First-principles data

formula & space group & system & method & remark & surface energy per unit area [J/m²] \\
\hline
δ-FeAl3Si2 & Pbcn & (100) facet, NSP calculation & r2SCAN & - & 1.42 \\
orthorhombic BaGa2B2O7 & Cmcm & (110) facet & r2SCAN & - & 0.88 \\
monoclinic Ag2Au5 & C2/c & (010) facet & r2SCAN & - & 0.91 \\
triclinic Ni5(PO4)4 & P-1 & (010) facet & r2SCAN & - & 0.63 \\
orthorhombic NbTe5 & Cmcm & (041) facet & r2SCAN+D4 & - & 0.18 \\
TiNiSi-type MnNiSi & - & (101) facet & r2SCAN & - & 1.91 \\
Th3P4-type Ce3S4 & - & (211) facet & r2SCAN & - & 0.72 \\
orthorhombic Ti3IrO & Cmcm & (150) facet & r2SCAN & - & 2.09 \\
orthorhombic Hf3ZnN & Cmcm & (010) facet & r2SCAN & - & 2.18 \\
hexagonal Zr5Pb3Te & P63/mcm & (0001) facet & r2SCAN & - & 1.09 \\
tetragonal YZrRu2 & P4/mmm & (001) facet & PBEsol & - & 2.10 \\
orthorhombic Cu2CdSiTe2Se2 & Fmm2 & (001) facet & r2SCAN+rVV10 & may be polar & 0.96 \\
Pd13B2 & P-1 & (10-1) surface & r2SCAN & - & 1.75 \\
InN & - & (11-20) facet & r2SCAN & - & 1.53 \\
rhombohedral ScAl2CON & R-3m & (10-17) facet & r2SCAN & may be polar & 2.09 \\
monoclinic LaPd2In2 & P21/m & (010) facet & r2SCAN & - & 0.98 \\
tetragonal Sc4Ni3Ru & P4/mmm & (104) facet, NSP calculation & r2SCAN & - & 1.63 \\
sarcopside Fe3(PO4)2 & P21/c & (101) surface & r2SCAN & - & 0.68 \\
tetragonal PrCo2Ge2 & I4/mmm & (103) facet, NSP calculation & r2SCAN & - & 1.36 \\
tetragonal Pr2Pd2Ag & P4/mbm & (201) facet & r2SCAN & - & 0.93 \\
monoclinic Zr4Ru2In5 & P2/m & (001) facet & r2SCAN & - & 1.20 \\
cubic LiTiIrAl & F-43m & (110) facet & r2SCAN & - & 1.90 \\
monoclinic SrLaNiRuO6 & Cm & (11-2) facet & r2SCAN & - & 1.36 \\
monoclinic CdAu2GeTeSe3 & Cm & (11-2) facet & r2SCAN+rVV10 & - & 0.26 \\